Simulation summary

r2SCAN meta-GGA predicts that Li2CaMgCl6 [C2/c, no. 15] (temperature: 300) has a maximum directional lattice thermal conductivity at 300 K from the Boltzmann transport equation with r2SCAN of 1.54 W/(m·K), a lowest directional κL at 300 K (r2SCAN, phonon BTE) of 0.82 W/(m·K), a lattice thermal conductivity anisotropy ratio κ_max/κ_min at 300 K (BTE, r2SCAN) of 1.88, an isotopically pure average lattice thermal conductivity at 300 K (r2SCAN, BTE) of 1.15 W/(m·K), a mean relative phonon linewidth at 300 K (BTE, r2SCAN) of 4.9 % and an off-diagonal fraction κOD/κL at 300 K (BTE, r2SCAN) of 27 %.
r²SCAN+rVV10 gives Ba2CaLaSb3 [P3c1, no. 158] (temperature: 300) a maximum directional lattice thermal conductivity at 300 K from the Boltzmann transport equation with r2SCAN of 0.94 W/(m·K), an isotopically pure average lattice thermal conductivity at 300 K (r2SCAN, BTE) of 0.68 W/(m·K), a 4ph scattering rate Γ_4ph normalised by the total rate for heat-carrying modes at 300 K (BTE with r2SCAN force constants) of 8 %, a mean free path above which phonons carry half of the heat at 300 K (Boltzmann transport, r²SCAN) of 20.9 nm, a κL along a at 300 K (BTE, r2SCAN) of 0.55 W/(m·K) and a lattice contribution to the thermal conductivity along b at 300 K (Boltzmann transport, r2SCAN meta-GGA) of 0.55 W/(m·K).
r2SCAN meta-GGA predicts that CsZnSb2 [P21/c, no. 14] (temperature: 300) has a maximum directional lattice thermal conductivity at 300 K from the Boltzmann transport equation with r2SCAN of 0.49 W/(m·K), an isotopically pure average lattice thermal conductivity at 300 K (r2SCAN, BTE) of 0.34 W/(m·K), a mean phonon Γ/ω (r2SCAN, 300 K) of 4.1 %, a relative coherence contribution to the lattice thermal conductivity at 300 K (r2SCAN) of 27 %, a 4ph scattering rate Γ_4ph normalised by the total rate for heat-carrying modes at 300 K (BTE with r2SCAN force constants) of 21 % and a mean free path above which phonons carry half of the heat at 300 K (Boltzmann transport, r²SCAN) of 7.3 nm.
r2SCAN meta-GGA gives half-Heusler ThPtSn a maximum directional lattice thermal conductivity at 300 K from the Boltzmann transport equation with r2SCAN of 4.09 W/(m·K), a mean free path above which phonons carry half of the heat at 300 K (Boltzmann transport, r²SCAN) of 17.5 nm, an isotopically pure average lattice thermal conductivity at 300 K (r2SCAN, BTE) of 4.16 W/(m·K) and a 4ph scattering rate Γ_4ph normalised by the total rate for heat-carrying modes at 300 K (BTE with r2SCAN force constants) of 10 %.
r²SCAN+rVV10 gives RaNiO2 [Cmcm, no. 63] (temperature: 300) a maximum directional lattice thermal conductivity at 300 K from the Boltzmann transport equation with r2SCAN of 14.11 W/(m·K), a lattice thermal conductivity along the least conductive direction at 300 K (dispersion-corrected r2SCAN) of 3.71 W/(m·K), a lattice thermal conductivity anisotropy κ_max/κ_min at 300 K (dispersion-corrected r2SCAN) of 3.8, an isotopically pure average lattice thermal conductivity at 300 K (r2SCAN, BTE) of 7.54 W/(m·K), a mean relative phonon linewidth at 300 K (BTE, r2SCAN) of 1.4 % and a mean free path above which phonons carry half of the heat at 300 K (Boltzmann transport, r²SCAN) of 15.1 nm.
r2SCAN meta-GGA predicts that Sc2WN4 [Fd-3m, no. 227] (temperature: 300, grain: 50) has a maximum directional lattice thermal conductivity at 300 K from the Boltzmann transport equation with r2SCAN of 19.19 W/(m·K), a lowest directional κL at 300 K (r2SCAN, phonon BTE) of 19.19 W/(m·K), a lattice thermal conductivity anisotropy ratio κ_max/κ_min at 300 K (BTE, r2SCAN) of 1.00, an isotopically pure average lattice thermal conductivity at 300 K (r2SCAN, BTE) of 19.27 W/(m·K), a mean relative phonon linewidth at 300 K (BTE, r2SCAN) of 1.5 % and an off-diagonal fraction κOD/κL at 300 K (BTE, r2SCAN) of 2 %.
r2SCAN meta-GGA predicts that KY2PS2 [P-3m1, no. 164] (temperature: 300) has a maximum directional lattice thermal conductivity at 300 K from the Boltzmann transport equation with r2SCAN of 7.19 W/(m·K), an isotopically pure average lattice thermal conductivity at 300 K (r2SCAN, BTE) of 5.80 W/(m·K), a 4ph scattering rate Γ_4ph normalised by the total rate for heat-carrying modes at 300 K (BTE with r2SCAN force constants) of 7 % and a mean free path above which phonons carry half of the heat at 300 K (Boltzmann transport, r²SCAN) of 25.2 nm.
r2SCAN meta-GGA gives Be3WN4 [I-42m, no. 121] a maximum directional lattice thermal conductivity at 300 K from the Boltzmann transport equation with r2SCAN of 54.27 W/(m·K), a mean free path above which phonons carry half of the heat at 300 K (Boltzmann transport, r²SCAN) of 180.1 nm, an isotopically pure average lattice thermal conductivity at 300 K (r2SCAN, BTE) of 55.49 W/(m·K) and a 4ph scattering rate Γ_4ph normalised by the total rate for heat-carrying modes at 300 K (BTE with r2SCAN force constants) of 3 %.
r²SCAN+rVV10 predicts that Fr4CdP2 [R-3m, no. 166] (temperature: 300) has a maximum directional lattice thermal conductivity at 300 K from the Boltzmann transport equation with r2SCAN of 0.58 W/(m·K), a lowest directional κL at 300 K (r2SCAN, phonon BTE) of 0.46 W/(m·K), a lattice thermal conductivity anisotropy ratio κ_max/κ_min at 300 K (BTE, r2SCAN) of 1.26, an isotopically pure average lattice thermal conductivity at 300 K (r2SCAN, BTE) of 0.54 W/(m·K), a mean relative phonon linewidth at 300 K (BTE, r2SCAN) of 4.9 % and an off-diagonal fraction κOD/κL at 300 K (BTE, r2SCAN) of 12 %.
r2SCAN meta-GGA predicts that trigonal LN (temperature: 300, grain: 20) has a maximum directional lattice thermal conductivity at 300 K from the Boltzmann transport equation with r2SCAN of 5.53 W/(m·K), a lowest directional κL at 300 K (r2SCAN, phonon BTE) of 4.08 W/(m·K), a lattice thermal conductivity anisotropy ratio κ_max/κ_min at 300 K (BTE, r2SCAN) of 1.36, an isotopically pure average lattice thermal conductivity at 300 K (r2SCAN, BTE) of 4.57 W/(m·K), a mean relative phonon linewidth at 300 K (BTE, r2SCAN) of 3.0 % and an off-diagonal fraction κOD/κL at 300 K (BTE, r2SCAN) of 10 %.
r²SCAN+rVV10 predicts that RaB2S4 [C2/c, no. 15] (temperature: 300) has a maximum directional lattice thermal conductivity at 300 K from the Boltzmann transport equation with r2SCAN of 13.34 W/(m·K), a lattice thermal conductivity along the least conductive direction at 300 K (dispersion-corrected r2SCAN) of 1.92 W/(m·K), a lattice thermal conductivity anisotropy κ_max/κ_min at 300 K (dispersion-corrected r2SCAN) of 7.0, an isotopically pure average lattice thermal conductivity at 300 K (r2SCAN, BTE) of 6.03 W/(m·K), a mean relative phonon linewidth at 300 K (dispersion-corrected r2SCAN) of 1.7 % and an off-diagonal fraction κOD/κL at 300 K (BTE, r2SCAN) of 2 %.
r2SCAN meta-GGA gives dysprosium oxide telluride [C2/c, no. 15] (temperature: 300) a maximum directional lattice thermal conductivity at 300 K from the Boltzmann transport equation with r2SCAN of 7.24 W/(m·K), an isotopically pure average lattice thermal conductivity at 300 K (r2SCAN, BTE) of 5.34 W/(m·K), a 4ph scattering rate Γ_4ph normalised by the total rate for heat-carrying modes at 300 K (BTE with r2SCAN force constants) of 9 % and a mean free path above which phonons carry half of the heat at 300 K (Boltzmann transport, r²SCAN) of 10.3 nm.
r2SCAN meta-GGA gives SrCu2O4 [Ibam, no. 72] (temperature: 300) a maximum directional lattice thermal conductivity at 300 K from the Boltzmann transport equation with r2SCAN of 23.75 W/(m·K), an isotopically pure average lattice thermal conductivity at 300 K (r2SCAN, BTE) of 11.05 W/(m·K), a 4ph scattering rate Γ_4ph normalised by the total rate for heat-carrying modes at 300 K (BTE with r2SCAN force constants) of 8 % and a mean free path above which phonons carry half of the heat at 300 K (Boltzmann transport, r²SCAN) of 13.5 nm.
r²SCAN+rVV10 gives ordered K1.5Na1.5Sb [P21/m, no. 11] (temperature: 300) a maximum directional lattice thermal conductivity at 300 K from the Boltzmann transport equation with r2SCAN of 0.83 W/(m·K), an isotopically pure average lattice thermal conductivity at 300 K (r2SCAN, BTE) of 0.70 W/(m·K), a mean relative phonon linewidth at 300 K (dispersion-corrected r2SCAN) of 5.2 %, a wave-like tunneling fraction of the lattice thermal conductivity at 300 K from r2SCAN with van der Waals corrections of 29 %, a 4ph scattering rate Γ_4ph normalised by the total rate for heat-carrying modes at 300 K (BTE with r2SCAN force constants) of 16 % and a mean free path above which phonons carry half of the heat at 300 K (Boltzmann transport, r²SCAN) of 10.7 nm.
r2SCAN meta-GGA predicts that scheelite-type SrZnF4 (temperature: 300) has a maximum directional lattice thermal conductivity at 300 K from the Boltzmann transport equation with r2SCAN of 2.00 W/(m·K), an isotopically pure average lattice thermal conductivity at 300 K (r2SCAN, BTE) of 1.91 W/(m·K), a 4ph scattering rate Γ_4ph normalised by the total rate for heat-carrying modes at 300 K (BTE with r2SCAN force constants) of 18 % and a mean free path above which phonons carry half of the heat at 300 K (Boltzmann transport, r²SCAN) of 6.5 nm.
r2SCAN meta-GGA predicts that CaSc2S4 [P21/m, no. 11] (temperature: 300) has a maximum directional lattice thermal conductivity at 300 K from the Boltzmann transport equation with r2SCAN of 7.93 W/(m·K), an isotopically pure average lattice thermal conductivity at 300 K (r2SCAN, BTE) of 4.79 W/(m·K), a 4ph scattering rate Γ_4ph normalised by the total rate for heat-carrying modes at 300 K (BTE with r2SCAN force constants) of 6 % and a mean free path above which phonons carry half of the heat at 300 K (Boltzmann transport, r²SCAN) of 17.0 nm.
r²SCAN+rVV10 predicts that Ba2CdAs2 [Ibam, no. 72] (temperature: 300) has a maximum directional lattice thermal conductivity at 300 K from the Boltzmann transport equation with r2SCAN of 1.46 W/(m·K), a lowest directional κL at 300 K (r2SCAN, phonon BTE) of 0.90 W/(m·K), a lattice thermal conductivity anisotropy ratio κ_max/κ_min at 300 K (BTE, r2SCAN) of 1.62, an isotopically pure average lattice thermal conductivity at 300 K (r2SCAN, BTE) of 1.16 W/(m·K), a mean relative phonon linewidth at 300 K (dispersion-corrected r2SCAN) of 3.3 % and a wave-like tunneling fraction of the lattice thermal conductivity at 300 K from r2SCAN with van der Waals corrections of 12 %.
r2SCAN meta-GGA gives LiGaRh4O8 [F-43m, no. 216] a maximum directional lattice thermal conductivity at 300 K from the Boltzmann transport equation with r2SCAN of 56.17 W/(m·K), a mean free path above which phonons carry half of the heat at 300 K (Boltzmann transport, r²SCAN) of 220.5 nm, an isotopically pure average lattice thermal conductivity at 300 K (r2SCAN, BTE) of 56.50 W/(m·K) and a 4ph scattering rate Γ_4ph normalised by the total rate for heat-carrying modes at 300 K (BTE with r2SCAN force constants) of 3 %.
r2SCAN meta-GGA gives Cu4TiTe4 [I-42m, no. 121] (temperature: 300) a maximum directional lattice thermal conductivity at 300 K from the Boltzmann transport equation with r2SCAN of 3.95 W/(m·K), an isotopically pure average lattice thermal conductivity at 300 K (r2SCAN, BTE) of 3.77 W/(m·K), a 4ph scattering rate Γ_4ph normalised by the total rate for heat-carrying modes at 300 K (BTE with r2SCAN force constants) of 10 %, a mean free path above which phonons carry half of the heat at 300 K (Boltzmann transport, r²SCAN) of 83.1 nm, a κL along a at 300 K (BTE, r2SCAN) of 3.95 W/(m·K) and a lattice contribution to the thermal conductivity along b at 300 K (Boltzmann transport, r2SCAN meta-GGA) of 3.95 W/(m·K).
r2SCAN meta-GGA predicts that CaRh2O4 [Pnma] has a maximum directional lattice thermal conductivity at 300 K from the Boltzmann transport equation with r2SCAN of 25.54 W/(m·K), a mean free path above which phonons carry half of the heat at 300 K (Boltzmann transport, r²SCAN) of 43.3 nm, an isotopically pure average lattice thermal conductivity at 300 K (r2SCAN, BTE) of 14.33 W/(m·K) and a 4ph scattering rate Γ_4ph normalised by the total rate for heat-carrying modes at 300 K (BTE with r2SCAN force constants) of 19 %.
r2SCAN meta-GGA gives Cs3LuSc2O6 [Pna21, no. 33] (temperature: 300) a maximum directional lattice thermal conductivity at 300 K from the Boltzmann transport equation with r2SCAN of 0.98 W/(m·K), an isotopically pure average lattice thermal conductivity at 300 K (r2SCAN, BTE) of 0.86 W/(m·K), a 4ph scattering rate Γ_4ph normalised by the total rate for heat-carrying modes at 300 K (BTE with r2SCAN force constants) of 24 % and a mean free path above which phonons carry half of the heat at 300 K (Boltzmann transport, r²SCAN) of 6.1 nm.
r²SCAN+rVV10 predicts that Na3NXe [Pm-3m] (temperature: 300) has a maximum directional lattice thermal conductivity at 300 K from the Boltzmann transport equation with r2SCAN of 1.67 W/(m·K), an isotopically pure average lattice thermal conductivity at 300 K (r2SCAN, BTE) of 1.67 W/(m·K), a 4ph scattering rate Γ_4ph normalised by the total rate for heat-carrying modes at 300 K (BTE with r2SCAN force constants) of 31 % and a mean free path above which phonons carry half of the heat at 300 K (Boltzmann transport, r²SCAN) of 3.5 nm.
r2SCAN meta-GGA gives O3-NaRhO2 (temperature: 300, grain: 20) a maximum directional lattice thermal conductivity at 300 K from the Boltzmann transport equation with r2SCAN of 54.22 W/(m·K), an isotopically pure average lattice thermal conductivity at 300 K (r2SCAN, BTE) of 39.22 W/(m·K), a 4ph scattering rate Γ_4ph normalised by the total rate for heat-carrying modes at 300 K (BTE with r2SCAN force constants) of 13 % and a mean free path above which phonons carry half of the heat at 300 K (Boltzmann transport, r²SCAN) of 72.2 nm.
r2SCAN meta-GGA predicts that SrPtRh2O6 [C2/m, no. 12] (temperature: 300) has a maximum directional lattice thermal conductivity at 300 K from the Boltzmann transport equation with r2SCAN of 28.78 W/(m·K), a lowest directional κL at 300 K (r2SCAN) of 4.02 W/(m·K), a maximum-to-minimum directional phonon thermal conductivity ratio at 300 K from the r²SCAN functional of 7.2, an isotopically pure average lattice thermal conductivity at 300 K (r2SCAN, BTE) of 18.58 W/(m·K), a mean phonon Γ/ω (r2SCAN, 300 K) of 0.6 % and an off-diagonal fraction κOD/κL at 300 K (BTE, r2SCAN) of 1 %.